formula & space group & case & theory & remark & result \\
\hline
Ag3Cu5 & P2/m & (001) in-plane biaxial strain of +3% & r2SCAN meta-GGA & doubtful: the k-mesh, or the interpolation on it, may be too coarse & DOS near EF (about ±0.2 eV) 0.287 states/eV per atom \\
α-elemental nitrogen & Pa-3 & - & OFR2 & doubtful: it includes the strain energy of another functional's geometry & energy per atom referenced to the P63/mmc structure -8.16 meV atom⁻¹ \\
PbCdS2 & P3m1 & 1 GPa & PET-MAD-S 1.6 (machine-learned potential) & - & volume per atom 29 Å3/atom \\
Hf3In & P63/mmc & - & optB86b-vdW & - & DOS near EF (about ±0.2 eV) 0.845 states/eV per atom \\